Q: What does r2SCAN meta-GGA give for C at the Σ11 (113)[1-10] symmetric tilt grain boundary in fcc Ir (substituting for Ir 0.5 Å from the boundary plane, one solute atom per 0.86 nm²) (remark: this method missed its lab check; the solute relaxes over 1 Å off that site)?
A: The segregation energy from an interstitial site in bulk Ir (negative if bound) is -0.04 eV.